Simulation summary

α-cristobalite SiO2(101) with 4.9 single silanols per nm², etch step (*O)SiF3 + CF2(g) → SiF3-CF2-*O (CF2 inserting into the Si-O back bond; once the site has reacted with 2 HF), 1.63 nm² cell
functional: HSE06-D3(BJ)//r²SCAN+rVV10 with a ωB97M-V cluster correction
remark: r2SCAN+rVV10 missed its lab check on barriers
E_act (adsorbed reactants → TS): 1.07 eV
energy of the transition state with respect to the infinitely separated reactants: 0.74 eV
ΔE‡_rev: 1.31 eV

Si(110), with one H on each top Si atom, reaction Si-H* + SiH3Cl → Si-SiH2Cl* + H2, 1.25 nm² cell
functional: optB88-vdW//r²SCAN+rVV10
remark: r2SCAN+rVV10 missed its lab check on barriers
surface reaction barrier starting from the adsorbed state: 2.24 eV
energy of the transition state with respect to the separated reactants: 1.94 eV